First-principles data

With MACE-MPA-0 (machine-learned potential), we obtain for CsPbInCl$_{6}$ (space group P312) (-1.6% uniaxial strain along [11-20]) (remark: without LO-TO splitting) a top zone-centre optical mode of 253 cm-1.

With PBEsol, we obtain for Sc$_{4}$S (space group R$\bar{3}$m) (remark: without LO-TO splitting) a top zone-centre optical mode of 361 cm-1.

With r2SCAN, we obtain for ordered CuIn$_{0.5}$Ga$_{0.5}$O$_{2}$ (space group Pnnm) (remark: without LO-TO splitting) a top zone-centre optical mode of 744 cm-1.

With PET-OMAD-S (machine-learned potential), we obtain for stannite Cu2HgGeS4 (space group I-42m) (-1% biaxial strain in the (110) plane) (remark: without LO-TO splitting) a top zone-centre optical mode of 369 cm-1.

With rVV10, we obtain for Sb$_{4}$S$_{5}$ (space group P2$_{1}$) (at 2 GPa) (remark: without LO-TO splitting) a top zone-centre optical mode of 329 cm-1.

With r2SCAN, we obtain for BaPb3Te4 (space group Cmmm) (remark: without LO-TO splitting) a top zone-centre optical mode of 113 cm-1.

With SevenNet-0 (machine-learned potential), we obtain for Cd$_{4}$Hg$_{2}$S$_{3}$TeSe$_{2}$ (space group Cm) (-2.4% biaxial strain in the (001) plane) (remark: without LO-TO splitting) a top zone-centre optical mode of 270 cm-1.

With PBEsol, we obtain for NdIrSi$_{3}$ (space group I4mm) (remark: without LO-TO splitting) a top zone-centre optical mode of 401 cm-1.

Calculations on Mg$_{3}$Sc$_{2}$Rh (space group P4/mmm) with r2SCAN (remark: without LO-TO splitting) yield a top zone-centre optical mode of 262 cm-1.

With r2SCAN, we obtain for ZrTi$_{2}$Pd$_{3}$Zn$_{6}$ (space group Imm2) (remark: without LO-TO splitting) a top zone-centre optical mode of 261 cm-1.

Calculations on Rb2NaTcO4 (space group I-4) with r²SCAN+D3(BJ) (remark: without LO-TO splitting) yield a top zone-centre optical mode of 810 cm-1.

Calculations on Ta$_{4}$GaC$_{2}$P (space group P$\bar{6}$m2) with HSEsol (remark: without LO-TO splitting) yield a top zone-centre optical mode of 686 cm-1.